compound  space group  method  result
La₁₀In₃As₃  P6̄2m, #189  r²SCAN  bulk modulus (K) 49.5 GPa
AcBeThN₃  P2₁/m, #11  HSE  calculated energy band gap 1.4 eV
Fr₂ThO₃  C2/m, #12  r²SCAN  V/N 23 A^3/atom
La₅Ag₄Zn  P4/mmm, #123  r²SCAN  shear modulus μ 19.8 GPa; Young's modulus E 53.0 GPa; Poisson's coefficient ν 0.34; crystal density 7.19 g/cc; bulk modulus (K) 53.6 GPa; elastic anisotropy index Aᵁ 0.40
MgCoRh₂  P4/mmm, #123  r²SCAN  calculated energy band gap 0.0 eV
Gd₃Ag₂Al₇  R3̄m, #166  r²SCAN  interband contribution to ε_2 at 0.5 eV 39; interband contribution to ε_2 at 0.75 eV 29; interband contribution to ε_2 at 1 eV 32; interband contribution to ε_2 at 1.25 eV 34; interband contribution to ε_2 at 1.5 eV 31; interband contribution to ε_2 at 2 eV 26
Ba2NiPt  R3m  r2SCAN+rVV10  incompressibility 25 GPa
LaMg₃Ag₂  P6/mmm, #191  r²SCAN  elastic modulus c11 77.3 GPa; elastic modulus c12 28.4 GPa; elastic modulus c13 48.7 GPa; elastic modulus c33 83.5 GPa; elastic modulus c44 29.1 GPa